GeO₆Si₂ in C222, no. 21, -1% (001) biaxial strain | PET-OMAD-S+D3(BJ) (machine-learned potential) | energy relative to the unstrained structure: 0.943 meV/atom | ⟨σ∥⟩ (tension positive): -1.041 GPa
BaO₆SrZr₂ in Amm2, no. 38, -0.75% uniaxial deformation along [010] | DFT (PBEsol) | energy relative to the unstrained structure: 0.628 meV/atom | uniaxial stress (+ tensile, − compressive): -1.691 GPa
cesium strontium chloride (CsSrCl₃) in Cm, no. 8, uniaxial [100] strain of +1.5%, laterally clamped | PET-OMAD-S+D3(BJ) (machine-learned potential) (remark: doubtful) | energy relative to the unstrained structure: 1.036 meV/atom | uniaxial stress (+ tensile, − compressive): 0.565 GPa
Cu₂MgO₄V in P6̄m2, no. 187, -1% (0001) biaxial strain | DFT (PBE) | energy relative to the unstrained structure: 2.083 meV/atom